With PET-OMAD-S (machine-learned potential), we obtain for LaYSc2Au4Ga4 (C2/m) a formation energy of -0.81 eV/atom.
Calculations on Hf2CuRh (P4/mmm) with r2SCAN+rVV10 (remark: doubtful: it includes the strain energy of another functional's geometry) yield a formation energy of -0.49 eV/atom.
Calculations on ordered KSe0.75S0.25 (P3m1) with rev-vdW-DF2 yield a formation energy of -0.99 eV/atom.
With SevenNet-l3i5 (machine-learned potential), we obtain for Rb2PdF3Br (Amm2) a formation energy of -1.95 eV/atom.
Calculations on ordered HfSi0.5Ge0.5 (Pmn2_1) with PET-MAD-S 1.6 (machine-learned potential) yield a formation energy of -0.76 eV/atom.
With BEEF-vdW, we obtain for TaCuAl (Imma) a formation energy of -0.26 eV/atom.
Calculations on BeMg4S5 (I-4m2) with PBEsol yield a formation energy of -1.31 eV/atom.
With r2SCAN, we obtain for Hf2Mn3Ir (R-3m) (remark: not the ground state) a formation energy of -0.48 eV/atom.
Calculations on Ti6ZnSb2 (P-62m) with PBEsol yield a formation energy of -0.41 eV/atom.
Calculations on ordered SrZn0.5Cd0.5C2N4 (Amm2) with WC (remark: doubtful: it includes the strain energy of another functional's geometry) yield a formation energy of -0.44 eV/atom.
With PBEsol, we obtain for lithium aluminum disulfide (P3m1) a formation energy of -1.25 eV/atom.
With HSE06, we obtain for W3Ta (Pm-3n) (remark: doubtful: it includes the strain energy of another functional's geometry) a formation energy of 0.14 eV/atom.